Simulation summary

Within DFT-r2SCAN, orthorhombic Hf₃Ni₂Zn₉ (Immm) is found to have a mean Bader charge on hafnium atoms of 1.49 e, a mean Bader charge on nickel atoms of -0.62 e and a mean Bader charge on zinc atoms of -0.36 e.

monoclinic Ho(CH₃ON)₂(HCO₂)₃ (C2) was studied in DFT-r2SCAN, where its mean Bader charge on nitrogen atoms equals -1.33 e, its mean Bader charge on hydrogen atoms equals 0.26 e, its mean Bader charge on holmium atoms equals 2.34 e, its mean Bader charge on carbon atoms equals 1.66 e and its mean Bader charge on oxygen atoms equals -1.29 e.

Within DFT-r2SCAN, tetragonal Nb₅GaSb₂ (I4/mcm) is found to have a mean Bader charge on niobium atoms of 0.64 e, a mean Bader charge on gallium atoms of -0.87 e and a mean Bader charge on antimony atoms of -1.16 e.

BiMgNi2O6 (R3) was studied in r²SCAN+U, where its mean Bader charge on bismuth atoms equals 2.54 e, its mean Bader charge on magnesium atoms equals 1.76 e, its mean Bader charge on nickel atoms equals 1.39 e and its mean Bader charge on oxygen atoms equals -1.18 e.

YRhP (P-6m2) was studied in DFT-r2SCAN, where its mean Bader charge on yttrium atoms equals 1.84 e, its mean Bader charge on rhodium atoms equals -0.91 e and its mean Bader charge on phosphorus atoms equals -0.93 e.

Within r²SCAN+U, triclinic MgMn₈Si₁₀O₃₀ (P1) is found to have a mean Bader charge on magnesium atoms of 1.78 e, a mean Bader charge on manganese atoms of 1.66 e, a mean Bader charge on silicon atoms of 3.33 e and a mean Bader charge on oxygen atoms of -1.61 e.

monoclinic Co₂P₅O₁₆ (P2/c) was studied in r²SCAN+U, where its mean Bader charge on cobalt atoms equals 1.75 e, its mean Bader charge on phosphorus atoms equals 3.89 e and its mean Bader charge on oxygen atoms equals -1.43 e.

Within r²SCAN+U, monoclinic Rb₃Co₂PaO₆ (C2/m) is found to have a mean Bader charge on rubidium atoms of 0.82 e, a mean Bader charge on cobalt atoms of 1.35 e, a mean Bader charge on protactinium atoms of 2.85 e and a mean Bader charge on oxygen atoms of -1.33 e.